formula & space group & method & remark & ΔEf [eV atom⁻¹] \\
\hline
Sb4 Y2 Zn1 & No. 115 & optB88-vdW & - & -0.66 \\
Sc2WN4 & Fddd & r2SCAN & - & -1.34 \\
Al3 Pd2 Pt1 Zr3 & No. 189 & LAK & doubtful: it includes the strain energy of another functional's geometry & -0.84 \\
Mn1 Nb1 Pt2 & No. 139 & HSE06 & not the ground state & -0.72 \\
Ge1 In2 Mg1 O6 & No. 146 & SevenNet-0+D3(BJ) (machine-learned potential) & - & -1.94 \\
Cu1 Si2 Zr1 & No. 129 & r2SCAN+SOC & - & -0.54 \\
AlSiS3 & P-31m & LDA & - & -0.93 \\
Mg1 O6 Sn2 Zn1 & No. 44 & LDA & doubtful: it includes the strain energy of another functional's geometry & -1.85 \\